Simulation summary

r2SCAN run on Ta5Si3N (space group P63/mcm), (21-32) surface finished: work function = 4.21 eV
r²SCAN+rVV10 run on AgGe7Te16 (space group I-4) finished: magnetic moment = 0.00 μB/atom
r2SCAN run on triclinic PrZr6Sb7O24 (space group No. 1), (010) face finished: surface energy = 1.01 J/m2
r2SCAN run on Th2Cu2Sn (space group P4/mbm), (211) surface finished: work function = 3.46 eV
r²SCAN, against HSE06's band edges run on rhombohedral Sc3IrO6 (space group No. 148), magnesium at an interstitial site (Mg_i) finished: defect's donor level, below the conduction-band bottom = 2.41 eV, defect's acceptor level, above the valence-band top = 1.46 eV, defect's deepest level, from the nearer band edge = 1.76 eV
HSE06 run on triclinic Ca12RhV7O32 (space group No. 1) finished: calculated band gap = 2.79 eV
r2SCAN run on B2 SmRh, (210) face finished: surface energy = 1.36 J/m2
r²SCAN+rVV10 run on monoclinic ZrV2Se4 (space group No. 12) finished: volume = 21.1 Å³/atom
r2SCAN run on monoclinic NaZr4Te2Se6 (space group No. 12) finished: shear modulus = 15 GPa, Young's modulus = 38 GPa
r²SCAN+rVV10 run on monoclinic Cu2HgSiSe3S (space group No. 8) finished: density = 6.08 g/cm³, energy above competing phases = 11 meV/atom, cohesive energy = 3.50 eV/atom
PBEsol run on tetragonal Mn4Si7 (space group No. 116) finished: density = 5.42 g/cm³, energy above competing phases = -9 meV/atom [experiment: density 5.186 g/cm³ (tetragonal Mn4Si7 type)]
RPBE run on wurtzite magnesium selenide (space group No. 186), (10-10) face finished: adsorption energy of H by RPBE = 1.85 eV
HSE06 run on rhombohedral La3BiS6 (space group No. 148) finished: calculated least direct gap = 3.21 eV, calculated band gap with spin-orbit coupling = 2.33 eV
r2SCAN run on HgZn15Si8O40 (space group P1) finished: bulk modulus = 96 GPa
r2SCAN run on LiSrP (space group P63/mmc), (10-12) surface finished: surface energy = 0.82 J/m2
r2SCAN run on MnCuAs (space group Pnma), interstitial Mg finished: volume that one added Mg atom takes up = 23.3 Å³, change of the cell's net moment with one Mg atom added = 1.79 μB
r2SCAN run on monoclinic Ni8As2P (space group No. 12) finished: magnetic moment = 0.00 μB/atom
HSE06 (on a learned potential's structures, which DFT didn't relax again where its forces were small, with any size correction from that potential's own relaxations, and in HSE06's lattice) run on scheelite-type strontium molybdate, ion: Cu, by: interstitial, directions: 1 finished: migration barrier for interstitial Cu along the easiest path, by HSE06 = 0.905 eV
r2SCAN run on cubic Tb2PdAg (space group No. 225), (110) face finished: work function = 3.23 eV
derived from HSE06, and from the study of doping limits (r²SCAN, against HSE06's band edges) run on orthorhombic MgZn4O5 (space group No. 36) finished: span between the two doping limits = 4.33 eV
r2SCAN run on orthorhombic DyCoGa (space group No. 62) finished: density = 9.00 g/cm³, energy above competing phases = 25 meV/atom, states at Fermi level = 0.61 per eV per atom
r2SCAN run on rhombohedral Sc3Hf5N8 (space group No. 166), (01-12) face (remark: on the ScHf3N4 side of (01−12), O next to Hf, H to N) finished: energy of H2O's fragments side by side in r2SCAN = -0.99 eV
r²SCAN+rVV10 run on NaGeSbO5 (space group C2/c) finished: shear modulus = 50 GPa, Young's modulus = 131 GPa
r²SCAN+rVV10 run on orthorhombic Zr3PbC (space group No. 63), (130) face finished: work function = 3.83 eV
r²SCAN+U run on tetragonal Y3Fe4GaO12 (space group No. 122) finished: bulk modulus = 167 GPa
r2SCAN run on trigonal TiVI6 (space group No. 162), (10-10) face finished: ionization potential = 5.67 eV
py-sc-fermi, on r²SCAN's energies with HSE06's band edges run on tetragonal tantalum borate (space group No. 141) finished: Fermi level at 700 K, above the valence-band top = 1.30 eV, log10 of the free holes per cm³ at 700 K = 11.4
HSE06 run on rhombohedral MnAl15Sb12As4 (space group No. 160) finished: calculated band gap = 0.00 eV
r2SCAN run on monoclinic CuSn2Sb3 (space group No. 8), (001) face, slab: large finished: adsorption energy of O by r2SCAN = 0.618 eV, adsorption energy of OOH by r2SCAN = 3.61 eV, adsorption energy of O less that of OOH by r2SCAN = -2.99 eV
r2SCAN run on Zr6AuIn (space group Pm-3) finished: volume = 21.6 Å³/atom
r2SCAN run on orthorhombic Ba2VSe4 (space group No. 62) finished: formation energy = -1.73 eV/atom
r²SCAN+rVV10 run on monoclinic Mg2Sn2As3P (space group No. 5), copper at an interstitial site (Cu_i) finished: volume that one added Cu atom takes up = 14.3 Å³, change of the cell's net moment with one Cu atom added = 0.00 μB